First-principles data

With LAK on r²SCAN geometries, we obtain for a Zn atom (bonded to 5 O; 3.92 Å from the defect) at an O vacancy holding one H (charge +1; as H on metal; the missing O was bonded to 1 In, 2 Ga and 1 Zn; nearest metals Ga at 1.9 Å, In at 2.4 Å, Zn at 2.5 Å, Ga at 2.6 Å and Ga at 3.5 Å) in a-In–Ga–Zn–O with cation ratio In:Ga:Zn = 3:2:1 (remark: such values missed their lab check; a learned potential made the glass; the sign means little, as η is near 1) a ⁶⁷Zn quadrupole coupling constant (C_Q) of 10.7 MHz.
With r²SCAN, we obtain for a Zn atom (bonded to 5 O; to 4 O without the defect; 3.37 Å from the defect) at an O vacancy holding two H (charge 0; as two H on metals; the missing O was bonded to 3 In and 1 Ga; nearest metals Ga at 1.8 Å, In at 2.3 Å, In at 2.4 Å, In at 2.5 Å and In at 3.6 Å) in a-In–Ga–Zn–O with cation ratio In:Ga:Zn = 10:1:1 (remark: such values missed their lab check; a learned potential made the glass; includes a lasting rearrangement of the glass) a ⁶⁷Zn quadrupole coupling constant (C_Q) of 12.6 MHz and an electric field gradient asymmetry parameter of 0.87.
Calculations on a Zn atom (bonded to 4 O; 3.37 Å from the defect) at an O vacancy holding one H (charge +1; as H on metal; the missing O was bonded to 2 Ga and 2 Zn; nearest metals Zn at 1.9 Å, Ga at 1.9 Å, Zn at 2.4 Å, Ga at 2.4 Å and Zn at 3.4 Å) in amorphous Ga-Zn oxide (Ga:Zn = 2:1) with LAK on r²SCAN geometries (remark: such values missed their lab check; a learned potential made the glass) yield a ⁶⁷Zn quadrupole coupling constant (C_Q) of 17.2 MHz.
With HSE06 on r²SCAN geometries, we obtain for a Zn atom (bonded to 5 O; 3.43 Å from the defect) at an O vacancy holding one H (charge -1; as H on metal; the missing O was bonded to 1 Ga and 3 Zn; nearest metals Zn at 1.7 Å, Ga at 2.1 Å, Zn at 2.5 Å, Zn at 2.8 Å and In at 2.8 Å) in a-In–Ga–Zn–O with cation ratio In:Ga:Zn = 2:1:2 (remark: such values missed their lab check; a learned potential made the glass; it may ionize in a larger cell; metals trap two of the electrons, and in HSE06 such forms are almost never as stable as charge +1) a ⁶⁷Zn quadrupole coupling constant (C_Q) of 9.9 MHz.
With r²SCAN, we obtain for a Zn atom (bonded to 4 O; 3.41 Å from the defect) at interstitial H (charge -1; as H on metal; nearest metals In at 1.9 Å, Ga at 1.9 Å, Zn at 2.0 Å, Ga at 3.1 Å and Ga at 3.3 Å) in a-In–Ga–Zn–O with cation ratio In:Ga:Zn = 1:3:2 (remark: such values missed their lab check; a learned potential made the glass; usually not the lowest form at this charge) a ⁶⁷Zn quadrupole coupling constant (C_Q) of 25.2 MHz and an electric field gradient asymmetry parameter of 0.67.
Calculations on a Zn atom (bonded to 3 O; to 4 O without the defect; 2.53 Å from the defect) at interstitial H (charge -1; as a hydroxyl; nearest metals Zn at 2.5 Å, In at 2.6 Å, In at 2.8 Å, Zn at 2.8 Å and In at 3.5 Å) in amorphous In-Zn-O with In:Zn = 1:1 with LAK on r²SCAN geometries (remark: such values missed their lab check; a learned potential made the glass; it may ionize in a larger cell; metals trap two of the electrons, and in HSE06 such forms are almost never as stable as charge +1; includes a lasting rearrangement of the glass) yield a ⁶⁷Zn quadrupole coupling constant (C_Q) of 49.4 MHz.
With LAK on r²SCAN geometries, we obtain for a Zn atom (bonded to 4 O; 3.43 Å from the defect) at an O vacancy with one H 3.7 Å away (charge -1; as H on metal; the missing O was bonded to 4 Zn; the metals nearest to the vacant site are Zn at 1.3 Å, Zn at 1.7 Å, Zn at 1.7 Å, Zn at 2.8 Å and In at 3.3 Å) in amorphous In-Zn oxide (In:Zn = 1:3) (remark: such values missed their lab check; a learned potential made the glass; it may ionize in a larger cell; metals trap two of the electrons, and in HSE06 such forms are almost never as stable as charge +1; includes a lasting rearrangement of the glass) a ⁶⁷Zn quadrupole coupling constant (C_Q) of 27.3 MHz.
With LAK on r²SCAN geometries, we obtain for a Zn atom (bonded to 4 O; 3.22 Å from the defect) at an O vacancy (charge 0; the missing O was bonded to 4 Zn; nearest metals Zn at 1.5 Å, Zn at 1.6 Å, Zn at 1.7 Å, Zn at 2.9 Å and Zn at 3.2 Å) in a-In–Ga–Zn–O with cation ratio In:Ga:Zn = 5:1:6 (remark: such values missed their lab check; a learned potential made the glass) a ⁶⁷Zn quadrupole coupling constant (C_Q) of 24.0 MHz.